DFT results

Al(N(CH3)2)F2 adsorbed on Al-terminated RuAl(100); rev-vdW-DF2; r$_{max}$(Al–F), adsorbate-internal bonds 1.83 Å